Calculated properties

compound; case; method; remark; quadrupole coupling C_Q of ¹⁷O [MHz]; field-gradient asymmetry η
amorphous InGaZnO4 of low density (5.53 g/cm³); O atom (bonded to 4 In at 2.06 to 2.42 Å), defect-free, quenched sample 4; r²SCAN; "such values missed their lab check; a learned potential made the glass"; 3.45; 0.58